DFT results

Q: What does r²SCAN give for OsBeSi (Pnma)?
A: The computed band-gap energy is 0.37 eV.

Task: estimate the r²SCAN result for lithium thioantimonate (Li₃SbS₄) (P4̄3n).
Answer: computed band-gap energy 2.26 eV

Q: What does r2SCAN+rVV10 give for MgCdSiS₄ (I4̄)?
A: The computed band-gap energy is 2.98 eV.

Q: What does r²SCAN give for ScMgB (Cmcm)?
A: The computed band-gap energy is 0.00 eV.